Task: estimate the r2SCAN result for a Zn atom (bonded to 4 O; 2.86 Å from the defect) at an O vacancy (charge +2; the missing O was bonded to 1 Ga and 2 Zn; nearest metals Ga at 2.5 Å, Zn at 2.8 Å, Zn at 2.9 Å, In at 3.0 Å and Ga at 3.7 Å) in low-density amorphous InGaZnO4 (4.75 g/cm³) (remark: not checked against measurements; a learned potential made the glass; without the cell's charged background, about 0.2 eV higher per unit of positive charge; with the core hole its sign may differ).
Answer: initial-state Zn 1s core-level shift (CLS) from the mean Zn binding energy in the defect-free film -0.01 eV and initial-state Zn 1s core-level binding energy shift relative to the same atom in the defect-free structure 0.44 eV